* HfCo15Ga16 (space group #225): DFT-r2SCAN incompressibility 173 GPa
* chalcopyrite AgInSe2, hydrogen in an interstitial position (H(i)): r2SCAN, against HSE06's band edges H⁺ interstitial formation energy at the valence band edge 0.74 eV